{"compound": "Cd₄OS₃", "space_group": "Pmn2₁", "method": "r2SCAN+rVV10", "vertical energy gap from the conduction band edge to the next band up [eV]": 1.69, "minimum splitting between the top two valence bands near the VBM [eV]": 0.00, "hole effective mass in the lightest direction [m0]": 0.62, "maximum eigenvalue of the hole effective-mass tensor [m0]": 2.22, "abs(Ev↑ − Ev↓) [eV]": 0.00, "separation ΔE between the top valence band and the next lower band at the hole band edge [eV]": 0.06}